Computed values

When HfIr (phase not stated) is measured, the formation enthalpy is -196.1 kJ/mol (crystal structure not reported). DFT-HSE06 gives HfIr (space group P4/mmm) a formation energy of -1.01 eV per atom.
optB88-vdW gives CsRb4I2Cl3 (space group Immm, No. 71) (remark: doubtful: it includes the strain energy of another functional's geometry) a formation energy of -2.03 eV per atom.
DFT-PBEsol gives TaGeSi (space group C2/c, No. 15) a formation energy of -0.39 eV per atom.
DFT-r2SCAN predicts that CdInPS (space group R3m, No. 160) has a formation energy of -0.57 eV per atom.
DFT-PBEsol gives CaScP (space group P4/nmm) a formation energy of -0.98 eV per atom.
BLYP predicts that In5AlSb6 (space group Pmm2, No. 25) (remark: doubtful: it includes the strain energy of another functional's geometry) has a formation energy of -0.21 eV per atom.
optB86b-vdW predicts that VNbRh6 (space group P4/mmm) has a formation energy of -0.44 eV per atom.
DFT-HSE06 gives Zr3Ti3Si2P (space group P-62m, No. 189) a formation energy of -1.06 eV per atom.
r2SCAN+D3(BJ) gives Li2PbSe2 (space group P-3m1, No. 164) (remark: doubtful: it includes the strain energy of another functional's geometry) a formation energy of -1.11 eV per atom.
DFT-r2SCAN predicts that Cd4In6O12Te (space group I-43m, No. 217) has a formation energy of -1.38 eV per atom.
DFT-PBEsol predicts that TiHfSb (space group I4/mmm, No. 139) has a formation energy of -0.43 eV per atom.
PET-OMat-S (machine-learned potential) gives SrAlZn2Si2 (space group P-3m1, No. 164) a formation energy of -0.12 eV per atom.